InGaZnO4 (P2/m), interstitial Zn, Ga and Zn ordered in rows, charge +2, on the In site with 6 O at 2.17 to 2.23 Å, atom: Zn with 4 O at 1.93 to 1.94 Å, 1 In at 2.47 Å, 2 Zn at 2.67 Å and 1 Ga at 2.71 Å, part of the defect by HSE06 ΔSCF on r2SCAN geometries (remark: such values missed their lab check, which had only other elements; metastable, as the same atoms form a lower defect) -> core-level Zn 2p binding-energy shift (relative to the perfect crystal) 1.44 eV